{"compound": "Mn lattice diffusion in face-centred cubic Cu", "method": "RPBE", "remark": "the same calculation in r2SCAN missed its lab check", "energy of the substitutional Mn above the most stable state of Mn there [eV]": 0.00, "energy of the pair of substitutional Mn and a vacancy on Cu sites above the most stable state of Mn there [eV]": 1.00}
{"compound": "Mn diffusion along the coincidence interface of Cu(111) with Si-terminated 3C-SiC(111)", "system": "matched at 13:9 surface cells, rotated by 13.9°, SiC strained by -1.4% and -1.4%", "method": "RPBE", "remark": "the same calculation in r2SCAN missed its lab check; an idealized interface", "energy of the substitutional Mn above the most stable state of Mn there [eV]": 0.00, "energy of the pair of substitutional Mn and a vacancy on Cu sites above the most stable state of Mn there [eV]": 0.85}